Simulation summary

r²SCAN+rVV10 gives one molecule of CH4 on freestanding holey graphene with one carbon hexagon removed and the 6 C atoms bordering the hole exchanged for O (activated complex for permeation) (remark: within the noise) a harmonic frequency of the guest's 14th highest mode (frozen sheet) of 32 cm-1. r²SCAN+rVV10 predicts that one H2S molecule on free-standing monolayer h-BN with a triangular nine-atom hole (six B and three N) whose 9 rim atoms each carry one H (activated complex for permeation) has a harmonic frequency of the guest's 7th highest mode (frozen sheet) of 129 cm-1. r²SCAN+rVV10 gives He/h-BN (one atom on a pristine free-standing monolayer) (activated complex for permeation) a highest harmonic normal-mode frequency of the guest with all host atoms fixed of 1723 cm-1, a 2nd highest harmonic vibrational frequency of the guest (sheet fixed) of 1721 cm-1 and an imaginary frequency along the reaction coordinate with the sheet fixed of 1052 cm-1. r²SCAN+rVV10 predicts that an isolated NO molecule on defect-free, free-standing hexagonal bilayer SiO2 (activated complex for permeation) has a highest harmonic normal-mode frequency of the guest with all host atoms fixed of 1989 cm-1, a 2nd highest harmonic vibrational frequency of the guest (sheet fixed) of 245 cm-1, a 3rd highest guest harmonic frequency in the rigid-membrane approximation of 234 cm-1, a harmonic frequency of the guest's 4th highest mode (frozen sheet) of 202 cm-1, a harmonic frequency of the guest's 5th highest mode (frozen sheet) of 127 cm-1 and an imaginary frequency along the reaction coordinate with the sheet fixed of 110 cm-1.